Simulation summary

At the r2SCAN+rVV10 level, Ba5Ga4Te4S7 (Imm2) shows a spontaneous polarization of 22.9 μC/cm2, a barrier height for polarisation switching, upper bound of 155 meV/atom, an upper bound to the double-well depth of the polar distortion of 155 meV/atom, an upper limit of the intrinsic coercive field of 59.6 MV/cm and an energy of the nonpolar reference structure relative to the polar phase of 155 meV/atom.
According to r²SCAN, ordered Hg0.25Cd0.75S (P-43m) has a fixed-lattice dE_CBM/dT at 300 K of -0.09 meV/K, a zero-point renormalization of the conduction band minimum at fixed lattice parameters of -29 meV and a CBM renormalization at 300 K without thermal expansion of -46 meV.
At the r2SCAN+U level, WO2F (C2/c) (at T = 600 K) shows a frequency ω at which the normalized cumulative κL reaches 50% of 106 cm-1 and a frequency ω at which the normalized cumulative κL reaches 90% of 360 cm-1.
At the r2SCAN + SOC level, holes in BiInTe3 (P21/m) (remark: The undoped crystal's own electrons and holes change the coefficient by 10 μV/K or more up to 10¹⁹ per cm³ at 300 K, up to 10²⁰ at 600 K and up to 10²⁰ at 900 K, and the second set's often at heavier doping and lower temperature too. Those values, of which some even have their sign reversed, hang on the gap, and on giving electrons and holes the same relaxation time. r2SCAN usually makes a gap too narrow. HSE06 gives these bands a gap of 0.24 eV) shows a S (600 K, doping 1e+18 cm⁻³) of -67 μV K⁻¹, a S (600 K, doping 1e+19 cm⁻³) of -18 μV K⁻¹, a S (600 K, doping 1e+20 cm⁻³) of 184 μV K⁻¹ and a S (600 K, doping 1e+21 cm⁻³) of 88 μV K⁻¹.